Calculated properties

Compound & Functional & Remark & Defect segregation energy, E_seg, from the MoSi₂ bulk to the boundary (negative for attraction) [eV] \\
\hline
diffusion of the pair of substitutional P and a vacancy on Si sites along the (103)[010] symmetric tilt grain boundary in C11b MoSi2 & r²SCAN & not checked against measurements & -1.46 \\